Calculated properties

We ran r²SCAN on HSE06 geometries on the complex formed by an interstitial copper atom and boron at the silicon position in α-quartz SiO$_2$ (charge -1, spin 1/2, about C2 symmetry, nucleus: Cu with 2 O at 2.07 Å and 1 Si at 2.34 Å, part of the defect and with the most spin) (remark: transition-metal guests' couplings missed their lab check; this charge is never the stable one; much of the isotropic part may be the PAW potential's error; the orbital term is left out, and may be large) and found that its isotropic ⁶³Cu hyperfine coupling a is 3436 MHz.

When substitutional copper in diamond cubic Si (charge -2, spin 1/2, about Cs symmetry, nucleus: Cu with 4 Si at 2.27 to 2.31 Å, part of the defect, 2.31 Å from the atom with the most spin) is calculated with r²SCAN on HSE06 geometries (remark: transition-metal guests' couplings missed their lab check; much of the isotropic part may be the PAW potential's error; the orbital term is left out, and may be large), the isotropic ⁶³Cu hyperfine coupling a is -36.7 MHz.